DFT results

CuAsN2 (C2, No. 5)
functional: r2SCAN
density: 5.970 g/cm³
mean distance to the nearest neighbour: 1.854 Å
lattice constant a: 6.404 Å
lattice constant b: 8.450 Å
lattice constant c: 6.854 Å
β of the conventional cell: 92.74 °